First-principles data

alpha-Al2O3 in R-3c, La on Al's site next to interstitial O, charge -1, spin 1/2, about C1 symmetry, nucleus: Al with 6 O at 1.82 to 2.18 Å, 1.85 Å from the atom with the most spin | HSE06 (remark: this charge is never the stable one) | ²⁷Al nuclear quadrupole coupling constant (NQCC) 7.45 MHz | asymmetry of the EFG tensor 0.82 | Voronoi spin population of the atom -0.006 electrons | atomic s spin population ρ$_{s}$ (PAW sphere) -0.001 electrons | p contribution to the site's PAW-sphere spin magnetisation -0.003 electrons | d-projected spin magnetization within the atom's PAW sphere -0.002 electrons
volume diffusion of Sn in fcc Ir | PBEsol (remark: the same calculation in r2SCAN missed its lab check) | energy of Sn in the substitutional position above its ground-state configuration there 0.00 eV | energy of the Sn–vacancy complex on Ir sites above the most stable Sn configuration there 1.41 eV
reactant complex of the gas-phase ligand exchange NiCl2 + SiH3N(CH3)2 → Ni(N(CH3)2)Cl + SiH3Cl, triplet | PW6B95-D3(BJ)//ωB97X-D3(BJ) (remark: not checked against measurements) | H(298 K) − ΣH(free reactants, 298 K) -112.7 kJ mol⁻¹
a-SiO$_{2}$ with OH coverage of 4.1 nm⁻², intact adsorbed HNEt2, coverage 0.69 per nm² | r2SCAN on r2SCAN+rVV10 geometries (remark: one small patch, and a learned potential made the glass; the surface is metastable, as it has a lower form; at best metastable, as a reacted form is lower) | ΔE$_{vac}$ (adsorbate-covered minus adsorbate-free surface) -0.26 eV
SiH$_{3}$N(CH$_{3}$)$_{2}$ coadsorbed with a pre-existing N(CH$_{3}$)$_{2}$ adlayer (3.7 per nm²) on Si-terminated C54-TiSi$_{2}$(111), 1.36 nm² cell | RPBE//rev-vdW-DF2 (remark: the same calculation in rev-vdW-DF2 missed its lab check on clean surfaces; an adsorbed state may be short-lived; it may split as it lands) | adsorption energy (negative values indicate binding) 0.26 eV
bare Pd(111) substrate, ordered monolayer of the thiol C12H26S (R-SH → RS* + ½ H2, R = dodecyl), 3.81 molecules per nm², 1 per cell | optB88-vdW on rev-vdW-DF2 geometries (remark: not checked against measurements; r2SCAN+rVV10's magnetism here may be an artefact; noisy by about 0.05 eV) | work function of the surface without the monolayer 5.59 eV
hydroxylated m-HfO$_{2}$(-111) with 2.3 terminal and 2.3 bridging OH groups per nm², band of the O-H stretch of hydrogen-bonded OH bonded to two Hf (3 modes per cell) at the reacting site before the step O-H* + TiCl4 → O-TiCl3* + HCl, 1.3 nm² cell | PBEsol | mean bond distance of the stretching bonds 1.030 Å
H-terminated Si$_{0.25}$Ge$_{0.75}$(001)-(2×1) apart from the reaction site, pseudomorphically strained to Si (−3.0%), reaction Ge2H6(g) → GeH3* + GeH3* (dissociative adsorption) at the two atoms of one dimer (bare Si and bare Si), 2.36 nm² cell | r2SCAN+rVV10 (remark: one random arrangement of the alloy) | product Ge–Si distance for the shorter of the two bonds formed in the reaction 2.37 Å | length of the longer of the two newly formed Ge–Si bonds in the product 2.37 Å
wurtzite GaN in P63mc, Tc on Ga's site, charge +2, spin 1, about C3v symmetry | PBEsol on HSE06 geometries | N↑ − N↓ summed over all Ga atoms 0.19 electrons | N↑ − N↓ summed over all N atoms 0.52 electrons | N↑ − N↓ summed over all Tc atoms 1.29 electrons
reaction C$_{2}$H$_{5}$* → CH$_{3}$* + CH$_{2}$* on Al/Cu-terminated θ-CuAl$_{2}$(101) | RPBE//rev-vdW-DF2 | forward barrier E$_{a}$,fwd, referenced to the adsorbed reactant 2.09 eV
hafnium zirconate in No. 7, carbon–scandium complex (CO–ScHf), polar orthorhombic phase, Hf and Zr in alternate (001) planes, charge +1, at a 3-fold site of O, C1 symmetry, local vibrational mode: the only one, mainly a stretch of O-C | r2SCAN (remark: the structure may be metastable in r2SCAN; the ground state's spin is unsure) | fraction of the mode's kinetic energy localized on the defect's C atom 0.60 | modal KE fraction (O neighbour, 1.43 Å from defect C) 0.35 | modal KE fraction (O neighbour, 1.56 Å from defect C) 0.03
clean (110) facet of InAs, etch step *AsH + HF(g) → F (on 1 In) + *AsH-H (HF splitting its H-F bond; once the site has reacted with 1 HF), 1.57 nm² cell | r2SCAN+rVV10 (remark: the saddle covers only a later part of the step) | As-H distance at the transition state (a bond that the reaction forms) 1.62 Å | scissile F–H bond length in the transition structure 1.40 Å
zero-bias junction of FE HfO$_{2}$(001) (Pca2_1) with Ti-terminated TiN(111) on both sides, 10 cation planes thick, rock-salt TiN strained to fit the film, abrupt single-domain model, polarization counted from cubic fluorite | r2SCAN+rVV10 (remark: not checked against measurements) | mid-film out-of-plane polarization as a fraction of the bulk value 101 %
hafnium(IV) silicate in No. 141, hafnium-site antimony (SbHf), charge 0, spin 1/2, about D2d symmetry, nucleus: O with 1 Si at 1.63 Å, 1 Sb at 2.15 Å and 1 Hf at 2.23 Å, 2.15 Å from the atom with the most spin, mean of 4 alike | PBEsol on HSE06 geometries (remark: this charge is never the stable one; the sign means little, as η is near 1) | ¹⁷O C$_{Q}$ 3.87 MHz
Ar at the coincidence interface of Cu(111) with β-Si3N4(0001), substituting for Cu 0.7 Å from the interface plane, one solute atom per 0.50 nm², matched at 9:1 surface cells, rotated by 0°, Si3N4 strained by -0.3% and -0.3% | r2SCAN (remark: not checked against measurements; an idealized interface, with no sites tried inside the Si3N4) | segregation energy from substitutional solution in bulk copper (negative when the solute is bound) -1.77 eV
sinoite (disilicon dinitride oxide), boron–carbon complex (BSi–CN), charge -1, spin 1/2, about C1 symmetry, nucleus: O with 1 B at 1.49 Å and 1 Si at 1.59 Å, 2.56 Å from the atom with the most spin | DD-PBE0 on HSE06 geometries | isotropic ¹⁷O hyperfine constant A$_{iso}$ -14.9 MHz | ¹⁷O anisotropic hfi parameter (A∥ − a)/2 -4.39 MHz | ¹⁷O C$_{Q}$ -6.47 MHz | Voronoi spin population of the atom 0.026 electrons